CsB2F7 in Pc | r2SCAN0 | atomic volume: 16.7 Å^3/atom